When the reaction Ru(acac)2(CO)2 → Ru(acac)(CO)2* + acac* (Ru(acac)2(CO)2 = bis(acetylacetonato)dicarbonylruthenium) on hydroxylated (-111) surface of monoclinic ZrO2, with 4.5 bridging OH groups per nm² (1.33 nm² periodic slab, gas held at 10 Pa) is calculated with transition-state theory on ωB97M-V//r²SCAN+rVV10 (remark: r2SCAN+rVV10 missed its lab check on sticking probabilities; a higher saddle may lie on the way), the log10 of the reverse rate constant in s⁻¹ at 250 °C is -0.8. We ran transition-state theory on optB88-vdW//r²SCAN+rVV10 on the reaction Ru(acac)2(CO)2 → Ru(acac)(CO)2* + acac* (Ru(acac)2(CO)2 = bis(acetylacetonato)dicarbonylruthenium) on pristine Mo(110) (1.54 nm² periodic slab, gas held at 10 Pa) (remark: r2SCAN+rVV10 missed its lab check on sticking probabilities; a higher saddle may lie on the way; a lower path may exist; a structure isn't fully relaxed; an unconfirmed saddle; the saddle may be that of another motion; with estimated vibrations) and found that its log10 of the reverse rate constant in s⁻¹ at 250 °C is 4.0 and its log10 γ (γ = reaction probability per collision) at 250 °C is 0.0. When the reaction HfCp(NMe2)3 → C11H22HfN3* + H* (by C-H scission; HfCp(NMe2)3 = (cyclopentadienyl)tris(dimethylamido)hafnium) at a full inhibitor layer of aniline (bound by aniline → C6H6N* + ½ H2; 2.7 per nm²), less one molecule per cell, on pristine W(110) (1.48 nm² periodic slab, gas held at 10 Pa) is calculated with transition-state theory on r²SCAN+rVV10 (remark: not checked against measurements; an unconfirmed saddle; with estimated vibrations), the log10 of the reverse rate constant in s⁻¹ at 250 °C is 1.5 and the log10 γ (γ = reaction probability per collision) at 250 °C is -0.3. When the reaction [CH2O3S]H* + RuO4 → [CH2O3S]ORuO2(OH)* at a full inhibitor layer of methanesulfonic acid (bound by MeSO3H → CH3SO3* + ½ H2; 5.6 per nm²) on bare TiN(100) (1.78 nm² cell, gas at 10 Pa) is calculated with transition-state theory on r²SCAN+rVV10 (remark: not checked against measurements; an unconfirmed saddle; its electronic state is in doubt; with estimated vibrations), the log10 of the reverse rate constant in s⁻¹ at 250 °C is -5.1 and the log10 γ (γ = reaction probability per collision) at 250 °C is -14.0. When the reaction TiBr4 → TiBr3* + Br* at a full inhibitor layer of aniline (bound by aniline → C6H6N* + ½ H2; 1.9 per nm²), less one molecule per cell, on pristine Ru(0001) (1.57 nm² periodic slab, gas held at 10 Pa) is calculated with transition-state theory on rev-vdW-DF2//r²SCAN+rVV10 (remark: not checked against measurements; from a constrained structure, not a true saddle; other bonds change too; with estimated vibrations), the log10 of the reverse rate constant in s⁻¹ at 400 °C is 9.2. When the reaction APTES → SiC9H23NO3* (in which the surface's N-Si bond parts; APTES = (3-aminopropyl)triethoxysilane) on amorphous Si3N4 surface with 4.3 NH2 nm⁻² and 4.3 NH nm⁻² (1.16 nm² periodic slab, gas held at 10 Pa) is calculated with transition-state theory on r²SCAN+rVV10 (remark: this method missed its lab check on sticking probabilities; its edge-sharing tetrahedra may be unusually reactive; one patch of a glass that a learned potential made; other bonds change too; the slab has a lower form), the log10 of the reverse rate constant in s⁻¹ at 250 °C is -3.2. When the reaction Hf(NMe2)4 → C8H23HfN4* + H* (by C-H scission; Hf(NMe2)4 = tetrakis(dimethylamido)hafnium) at a full inhibitor layer of butanal (bound by butanal → C4H7O* + ½ H2; 5.4 per nm²), less one molecule per cell, on bare Pt(111) (1.67 nm² cell, gas at 10 Pa) is calculated with transition-state theory on rev-vdW-DF2//r²SCAN+rVV10 (remark: not checked against measurements; a product has no bond to the surface, and might desorb; the reference layer relaxed to a lower form; with estimated vibrations), the log10 of the reverse rate constant in s⁻¹ at 250 °C is 7.4. When the reaction HfCp(OMe)3 → Hf(C5H5)(OMe)2* + OMe* (HfCp(OMe)3 = (cyclopentadienyl)trimethoxohafnium) at a full inhibitor layer of butanethiol (bound by BuSH → C4H9S* + ½ H2; 6.1 per nm²), less one molecule per cell, on bare Cu(111) (1.48 nm² cell, gas at 10 Pa) is calculated with transition-state theory on optB88-vdW//r²SCAN+rVV10 (remark: not checked against measurements; a product has no bond to the surface, and might desorb; includes a rearrangement of the surface; the inhibitors move aside, over an unknown barrier; with estimated vibrations), the log10 of the reverse rate constant in s⁻¹ at 250 °C is 1.7. We ran transition-state theory on rev-vdW-DF2//r²SCAN+rVV10 on the reaction acetone → acetone* (bound by its C and its O, with one of the surface's OH pulled off it and onto the C in the product's settled form) on amorphous Al2O3 with 7.2 OH/nm² (1.11 nm² periodic slab, gas held at 10 Pa) (remark: this method missed its lab check on sticking probabilities; a lower path may exist; one patch of a glass that a learned potential made; the slab has a lower form) and found that its log10 of the reverse rate constant in s⁻¹ at 250 °C is 6.6. When the reaction O-H* + MoCl5 → O-MoCl4* + HCl on aminated monoclinic HfO2(001), with 3.8 bridging NH2 and 3.8 bridging OH per nm² (1.06 nm² cell, gas at 10 Pa) is calculated with transition-state theory on rev-vdW-DF2//r²SCAN+rVV10 (remark: this method missed its lab check on sticking probabilities; the slab has a lower form; with estimated vibrations), the log10 of the reverse rate constant in s⁻¹ at 250 °C is 10.5 and the log10 γ (γ = reaction probability per collision) at 250 °C is 0.0. When the reaction O-H* + SiHCl3 → O-SiHCl2* + HCl on amorphous SiO2 with 4.1 OH/nm² (1.45 nm² periodic slab, gas held at 10 Pa) is calculated with transition-state theory on optB88-vdW//r²SCAN+rVV10 (remark: r2SCAN+rVV10 missed its lab check on sticking probabilities; a lower path may exist; one patch of a glass that a learned potential made; the reference surface relaxed to a lower form; the slab has a lower form), the log10 of the reverse rate constant in s⁻¹ at 250 °C is 1.9. When the reaction RuO4 → RuO3* + O* (opening one of the surface's Si-Si bonds, with one of its O inserted into a bond of the surface) on Si(100)-(2×1), with one Cl on each dimer atom (1.18 nm² cell, gas at 10 Pa) is calculated with transition-state theory on HSE06-D3(BJ)//r²SCAN+rVV10 (remark: r2SCAN+rVV10 missed its lab check on sticking probabilities; a higher saddle may lie on the way; a lower, reacted state exists; a structure isn't fully relaxed; the product isn't quite the equation's), the log10 of the reverse rate constant in s⁻¹ at 250 °C is 7.4. We ran transition-state theory on r²SCAN+rVV10 on the reaction Ru(tmm)(CO)3 → RuC7H6O3* (in which the surface's O-H bond parts; Ru(tmm)(CO)3 = tricarbonyl(trimethylenemethane)ruthenium) on hydroxylated hexagonal La2O3(0001) (10.0 OH/nm²) (1.20 nm² periodic slab, gas held at 10 Pa) (remark: this method missed its lab check on sticking probabilities; the slab has a lower form; the surface has many forms, and lower ones may exist) and found that its log10 of the reverse rate constant in s⁻¹ at 250 °C is 3.2. We ran transition-state theory on r²SCAN+rVV10 on the reaction RuO4 → RuO3* + O* (with further changes of bonds) on unpassivated (111)-oriented CoSi2 with a terminal Si-Co-Si trilayer (1.10 nm² periodic slab, gas held at 10 Pa) (remark: this method missed its lab check on sticking probabilities; a higher saddle may lie on the way; a structure isn't fully relaxed; other bonds change too) and found that its log10 of the reverse rate constant in s⁻¹ at 250 °C is 2.0 and its log10 γ (γ = reaction probability per collision) at 250 °C is 0.0. We ran transition-state theory on HSE06-D3(BJ)//r²SCAN+rVV10 on the reaction O-H* + Ru(tmm)(CO)3 → O-Ru(CO)3(tmm·H)* (Ru(tmm)(CO)3 = tricarbonyl(trimethylenemethane)ruthenium) at a full inhibitor layer of pyridine (bound by pyridine → C5H4N* + H*; 2.0 per nm²) on Mo native oxide, modeled as a-MoO3 with 4.1 OH/nm² (1.46 nm² periodic slab, gas held at 10 Pa) (remark: not checked against measurements; a structure isn't fully relaxed; from a constrained structure, not a true saddle; its electronic state is in doubt; one patch of a glass that a learned potential made; with estimated vibrations) and found that its log10 of the reverse rate constant in s⁻¹ at 250 °C is 4.3. When the reaction O-H* + MoO2Cl2 → O-MoO2Cl* + HCl at a full inhibitor layer of butylphosphonic acid (bound by BuPO3H2 → PC4H10O3* + H*; 2.8 per nm²) on wurtzite CoO(0001) with 5.7 bridging OH per nm² (a model of cobalt's native oxide) (1.40 nm² cell, gas at 10 Pa) is calculated with transition-state theory on HSE06-D3(BJ)//r²SCAN+rVV10 (remark: not checked against measurements; an unconfirmed saddle; its electronic state is in doubt; other bonds change too; with estimated vibrations), the log10 of the reverse rate constant in s⁻¹ at 400 °C is 7.0. When the reaction HfCp(NMe2)3 → C11H22HfN3* + H* (by C-H scission; HfCp(NMe2)3 = (cyclopentadienyl)tris(dimethylamido)hafnium) on bare NiAl(110) (0.92 nm² cell, gas at 10 Pa) is calculated with transition-state theory on r²SCAN+rVV10 (remark: this method missed its lab check on sticking probabilities), the log10 of the reverse rate constant in s⁻¹ at 250 °C is 4.8 and the log10 γ (γ = reaction probability per collision) at 250 °C is -5.6. We ran transition-state theory on optB88-vdW//r²SCAN+rVV10 on the reaction CoCp(CO)2 → Co(C5H5)(CO)* + CO* (CoCp(CO)2 = dicarbonyl(cyclopentadienyl)cobalt) at a full inhibitor layer of acetylacetone (enol) (bound by Hacac → C5H7O2* + ½ H2; 2.7 per nm²), less one molecule per cell, on pristine Co(0001) (1.47 nm² periodic slab, gas held at 10 Pa) (remark: not checked against measurements; a structure isn't fully relaxed; from a constrained structure, not a true saddle; with estimated vibrations) and found that its log10 of the reverse rate constant in s⁻¹ at 250 °C is 11.3.